First-principles data

orthorhombic AlAsGaSb in No. 25, (001)-plane biaxial strain: -0.8% | r²SCAN | maximum first-shell bond length around antimony: 2.630 angstrom | out-of-plane strain ε⊥ for the (001) orientation: 0.698 %
orthorhombic AsB4PSb2 in No. 38, (010)-plane biaxial strain: +0.75% | r²SCAN | maximum first-shell bond length around antimony: 2.260 angstrom | out-of-plane strain ε⊥ for the (010) orientation: -0.205 %